Calculated properties

| formula | space group | theory | E_form [eV atom⁻¹] |
|---|---|---|---|
| ordered Mg₀.₂₅Zn₀.₇₅S | I-42m, no. 121 | r²SCANh | -1.2 |
| K₂GdReH₆ | Fm-3m, no. 225 | r2SCAN meta-GGA | -0.1 |
| RbInS₂ | I4/mcm, no. 140 | r²SCAN+rVV10 | -1.2 |
| Ca₆Cu₅Si₇ | P-62m, no. 189 | r2SCAN meta-GGA | -0.5 |
| Cs₂NiGeCl₆ | Fm-3m, no. 225 | r²SCAN+rVV10 | -1.6 |
| ordered Na₀.₅Li₀.₅LuO₂ | I-4m2, no. 119 | HSE06 hybrid DFT | -2.9 |
| GdGaWO6 | P321 | r²SCAN+U | -2.7 |
| ordered PdBr₀.₄Cl₁.₆ | P-1, no. 2 | r²SCAN+rVV10 | -0.6 |
| SrPtSn | Pnma, no. 62 | DFT (PBE) | -0.9 |
| CoFeO3 | R3c | r2SCAN meta-GGA | -1.5 |
| LiCoSe₂ | P-3m1, no. 164 | r²SCAN+rVV10 | -0.7 |
| ScCo₃Be₂ | P6/mmm, no. 191 | DFT (PBE) | -0.3 |